crystal, system, functional, peak magnitude of the restoring force acting on the Al recoil [eV/Å], outward normal displacement of Al at peak force [Å], polar emission angle as the Al comes clear of the surface [degrees], kinetic energy of Al parallel to the surface at the moment of escape [eV], substrate kinetic energy as the aluminum atom escapes from the surface [eV], largest slab-atom displacement at the moment the ejected Al comes clear [Å]
AlN(10-10) terminated by one OH per surface Al atom and one H per surface N atom, "recoil ejection of Al from the surface, 24.74 eV Al recoil perpendicular to and away from the surface, site 3.09 Å below the outermost atom, 4 Al–N surface bonds, cell area 0.93 nm², 0 K, one run", r2SCAN molecular dynamics, 6.30, 0.63, 52, 1.86, 4.85, 1.38